Computed values

Formula; Symmetry; System; Theory; Remark; Result
amorphous indium zinc oxide with an atomic In:Zn ratio of 1:3; -; O atom (bonded to 2 In and 2 Zn at 1.96 to 2.47 Å), defect-free, melt-quenched sample 7; LAK on r2SCAN geometries; "such values missed their lab check; a learned potential made the glass; the sign means little, as η is near 1"; NQCC C_Q for ¹⁷O 1.55 MHz
bare (110) facet of InP; -; "etch step (*P)2(*PF)InF → the surface without it + InF(g) (InF leaving; once the site has reacted with 1 F2), surface area of 1.47 nm² per cell"; r2SCAN+rVV10; "not checked against measurements; the products lie above the transition state; the saddle covers only part of the step"; "energy barrier 2.36 eV; highest overall barrier between any state and a later state, with the desorption step counted 2.78 eV"
InAl3As4; P-43m; C on As's site, an ordered alloy, with the pure elements as reservoirs; rev-vdW-DF2 with HSE06 band edges; not checked against measurements; "defect formation energy with EF halfway between the VBM and CBM 1.68 eV; thermodynamically stable charge state at EF = E_VBM + Eg/2 -1 e"
clean wurtzite ZnO(101̄0) slab; -; ordered monolayer of the carboxylic acid C13H26O2 (R-COOH → RCOO* + H*, R = dodecyl, H* on a surface anion), 2-molecule cell, 3.98 molecules/nm²; rev-vdW-DF2; "this kind of calculation missed its lab check; such changes were mostly too negative"; work function shift relative to the uncoated surface, from the vacuum potential step in the absence of band bending -0.65 eV
atomic H on mixed-terminated (Al/Ni) NiAl(110) precovered with 6.4 NH species per nm²; -; in-plane cell area 0.94 nm²; rev-vdW-DF2; this method missed its lab check on clean surfaces; "reaction energy of formation from gaseous H₂ -0.37 eV; change in adsorbate binding energy from the clean surface (positive = weakened, negative = strengthened) -0.07 eV"
wurtzite AlN; P63mc; Li on Al's site next to Ti on Al's site, charge -2, spin 1/2, about Cs symmetry; r2SCAN on HSE06 geometries; -; "total aluminum spin population 0.06 electrons; total lithium spin population 0.00 electrons; total nitrogen spin population 0.07 electrons; total titanium spin population 0.86 electrons"
polar Pca2₁ Hf₀.₅Zr₀.₅O₂ containing Ag on 6.25% of cation sites together with compensating O-site vacancies on 4.69% of O sites; -; no applied stress, random alloy modelled by one Hf₁₅Zr₁₅Ag₂O₆₁ SQS, single-domain, axis convention: 1 the longest axis, 3 parallel to P on the fluorite-referenced branch; r²SCAN; not checked against measurements; "second-order elastic constant C11 283 GPa; second-order elastic constant C22 362 GPa; second-order elastic constant C33 379 GPa; second-order elastic constant C23 129 GPa; second-order elastic constant C13 107 GPa; second-order elastic constant C12 131 GPa"
silicon (100) surface in the 2×1 reconstruction with one bromine atom at each end of every dimer; -; "etch step (*Si)2SiBr2 + H2O(g) → (*Si)SiBr2(OH) + *SiH (H2O breaking the Si-Si back bond; once the site has reacted with 1 Br2), simulation cell of 1.18 nm²"; r2SCAN+rVV10; "includes the strain of a crowded layer; its k-points omit Γ, so the gap may be too wide; one ligand starts as a bridge to another atom"; "E_HOMO (slab, before reaction, vs. vacuum) -5.82 eV; lowest unoccupied orbital energy of the initial slab on the absolute vacuum scale -4.41 eV"
the reaction Co(iPr-dad)2* → Co(CH3CH(CH3)NCHCNCH(CH3)CH3)(iPr-dad)* + H* on Co/Si-terminated CoSi2(110); -; iPr-dad: 1,4-diisopropyl-1,4-diazabutadiene; harmonic transition-state theory on rev-vdW-DF2; this method missed its lab check on barriers; "log10 of the forward rate coefficient in s⁻¹ at 200 °C 6.8; log10 of the forward rate coefficient in s⁻¹ at 300 °C 7.7; log10 of the forward rate coefficient in s⁻¹ at 400 °C 8.3; common logarithm of the rate constant of the back reaction in s⁻¹ per site, at 300 °C and unit coverages -9.8; log10 of the reactive sticking probability at 300 °C -0.1"
Hf₀.₂₅Zr₀.₇₅O₂ with the monoclinic P21/c structure and 3.12% cationic substitution by Ge; -; zero external stress, random alloy modelled by one Zr₂₄Hf₇GeO₆₄ SQS; HSE06 on r2SCAN+rVV10 geometries; not checked against measurements; relative energy (polar Pca2_1 phase = 0) -61.2 meV per formula unit
bare Ru(0001); -; "band of the C-H stretch of CH3 bonded to N (the lower in wavenumber of 2 such; 2 modes per cell) at the reacting site before the step NMe2* → NMe* + CH3* (earlier: NMe2 is adsorbed alone), 1.0 nm² cell"; r2SCAN+rVV10; such values missed their lab check in r2SCAN+rVV10; "harmonic wave number of the lowest-energy mode in the band 2775 cm-1; ν̃_harm of the band's highest-wavenumber component 2808 cm-1"
SiC; P63mc; 6H polytype, in shear on (10-10) along [-12-10], other stresses relaxed; r²SCAN; -; stiffness of the softest long-wavelength acoustic mode at a shear strain of 24.5% 45.0 GPa
SiGe (F-43m) with a substitutional oxygen concentration of 1.5×10²¹ cm⁻³ (6.25% of the silicon sublattice); -; ordered alloy, periodic array of neutral dopants, at the undoped r2SCAN lattice, site symmetry mm2, no spin-orbit coupling; r²SCAN; "not checked against measurements; the host is distorted throughout the cell; another form is close in energy, and other methods may prefer it; other states lie between the host-like edges; its carriers are neither clearly free nor bound"; calculated change in Eg with doping (host-like valence edge to host-like conduction edge) 0.514 eV
SiHCl₃* → SiCl₃* + H* step on Si-terminated Mo₃Si(110) at a N(CH₃)₂ precoverage of 3.7 nm⁻²; -; in-plane cell area 1.35 nm²; r2SCAN+rVV10//rev-vdW-DF2; "the same calculation in rev-vdW-DF2 missed its lab check on clean surfaces' barriers; the layer rearranges into a higher form than its reference, and a lower one may exist; the search may have missed a lower arrangement of the layer; any barrier to entering the layer is left out"; transition-state energy relative to the gas-phase reactant 0.14 eV
V; Im-3m; in tension along [111], other stresses relaxed; r²SCAN; past the first instability in r2SCAN; E_strain at tensile strain ε = 42.5% 578.4 meV per atom
hydroxylated monoclinic HfO2(-111), with 2.3 terminal OH and 2.3 bridging OH per nm²; -; "reaction O-Mg(C5H5)* + H2O → O-Mg(OH)* + CpH (co-reactant's ligand exchange; following O-H* + MgCp2 → O-Mg(C5H5)* + CpH; the grafted Mg is bonded to two O and one OH of the surface), 1.31 nm² cell"; HSE06-D3(BJ)//r2SCAN+rVV10; "r2SCAN+rVV10 missed its lab check on barriers; a higher saddle may lie on the way; the barrier may be largely the molecule's release from another site; the saddle covers only a later part of the step"; "activation energy from the adsorbed state 0.85 eV; energy of the transition state with respect to the infinitely separated reactants -0.49 eV; overall barrier height including desorption, max(Ej − Ei) over all states i and later states j 1.35 eV"